{"compound": "SrAt3", "space_group": "P21/m", "method": "r2SCAN+rVV10", "distance between nearest astatine atoms [Å]": 3.33, "first-neighbor distance r(Sr–At) [Å]": 3.40}
{"compound": "CaAg₂RhF₈", "space_group": "P2/m, monoclinic", "method": "DFT-r2SCAN", "first-neighbor distance r(Rh–F) [Å]": 1.95, "first-neighbor distance r(Ca–F) [Å]": 2.23, "first-neighbor distance r(Ag–F) [Å]": 2.25}
{"compound": "C16H16N2O4S", "space_group": "P21", "method": "r2SCAN+rVV10", "first-neighbor distance r(H–N) [Å]": 1.02, "first-neighbor distance r(C–H) [Å]": 1.08, "first-neighbor distance r(O–N) [Å]": 1.23, "first-neighbor distance r(C–O) [Å]": 1.24, "distance between nearest carbon atoms [Å]": 1.38, "first-neighbor distance r(O–S) [Å]": 1.49}
{"compound": "Ce₂Sn₅", "space_group": "Cmmm, orthorhombic", "method": "DFT-r2SCAN", "distance between nearest tin atoms [Å]": 3.02, "first-neighbor distance r(Ce–Sn) [Å]": 3.27}
{"compound": "Ca₂Pd₄CuSb₃", "space_group": "P4̄m2, tetragonal", "method": "DFT-r2SCAN", "first-neighbor distance r(Pd–Sb) [Å]": 2.56, "first-neighbor distance r(Pd–Cu) [Å]": 2.59, "first-neighbor distance r(Ca–Sb) [Å]": 3.38}
{"compound": "TaNb₃N", "space_group": "P2/m, monoclinic", "method": "DFT-r2SCAN", "first-neighbor distance r(Nb–N) [Å]": 2.08, "first-neighbor distance r(Ta–Nb) [Å]": 2.80}
{"compound": "ordered LaTe₀.₈S₀.₂", "space_group": "I4/mmm, tetragonal", "method": "r2SCAN+rVV10", "first-neighbor distance r(La–S) [Å]": 2.85, "first-neighbor distance r(La–Te) [Å]": 3.19}
{"compound": "CaSnI₄", "space_group": "C2/m, monoclinic", "method": "r2SCAN+rVV10", "first-neighbor distance r(Ca–I) [Å]": 3.13, "first-neighbor distance r(Sn–I) [Å]": 3.18}